Ge monovacancy near the interface between HfO2 and Ge(001), 4.7 Å into the Ge from interface 1, the upper (001) face of Ge against HfO2, at a site bonded to 4 Ge; HSE06 (remark: one site in one model; one charge is only metastable; this method missed its lab check); optical (vertical) transition level ε_opt(+2→+1) above the valence band edge of Ge: -0.04 eV; energy gained by relaxing the defect in charge state +1 from the geometry of charge state +2: 0.30 eV; optical (vertical) transition level ε_opt(+1→+2) above the valence band edge of Ge: -0.49 eV; energy gained by relaxing the defect in charge state +2 from the geometry of charge state +1: 0.15 eV; mass-weighted distortion ΔQ (+2/+1): 4.4 amu^½ Å
interstitial H near the interface of Al2O3 on Ge(001), 2.2 Å into the Ge from interface 2, the lower (001) face of Ge against Al2O3, bonded to 1 O at charge +1, bonded to 1 Ge at charge -1; HSE06 (remark: one site in one model; one charge is only metastable; its depth differs with its charge; this method missed its lab check; includes rebonding); optical (vertical) transition level ε_opt(0→+1) above the valence band edge of Ge: 0.21 eV; energy gained by relaxing the defect in charge state +1 from the geometry of charge state 0: 1.47 eV; mass-weighted distortion ΔQ (+1/0): 9.2 amu^½ Å
interstitial H near the interface of GeO2 on Ge(111), 2.2 Å into the amorphous GeO2 from interface 1, bonded to 1 O at charge +1, bonded to 1 O at charge -1; HSE06 (remark: one site in one model; a metastable level; the H stays a proton, with its electrons on the stack's own atoms; this method missed its lab check; includes rebonding); optical (vertical) transition level ε_opt(-1→0) above the valence band edge of Ge: 0.03 eV; energy gained by relaxing the defect in charge state 0 from the geometry of charge state -1: 0.47 eV; mass-weighted distortion ΔQ (0/-1): 9.2 amu^½ Å